Simulation summary

## ZrAgGaAl (Pmmm)
r²SCAN results
mean atomic volume: 17.6 Å3/atom

## Am$_4$NiCu$_3$ (Pm)
r²SCAN results
mean atomic volume: 22.4 Å3/atom

## Ag$_2$ZrTi$_2$S$_6$ (P-31m)
r²SCAN results
mean atomic volume: 19.6 Å3/atom

## CsNa$_2$TlCl$_6$ (R3)
r2SCAN+rVV10 results
mean atomic volume: 28.2 Å3/atom

## CsMnUS3 (Cmcm)
r2SCAN+rVV10 results
mean atomic volume: 27.4 Å3/atom

## Sr$_3$Al$_3$Ge$_2$SbO$_{14}$ (P321)
r²SCAN results
mean atomic volume: 13.1 Å3/atom

## MoCr$_3$Rh$_4$ (I4/mmm)
r²SCAN results
mean atomic volume: 13.8 Å3/atom

## K$_2$TlI$_3$ (Immm)
r2SCAN+rVV10 results
mean atomic volume: 42.7 Å3/atom

## SrY$_{12}$Co$_6$ (Im-3)
r²SCAN results
mean atomic volume: 26.0 Å3/atom

## Pd$_4$PtCu$_3$ (Pmma)
r²SCAN results
mean atomic volume: 13.8 Å3/atom

## La4Au3Al (Pmm2)
r²SCAN results
mean atomic volume: 28.1 Å3/atom

## FrTl$_3$Cl$_4$ (Cmmm)
r2SCAN+rVV10 results
mean atomic volume: 35.0 Å3/atom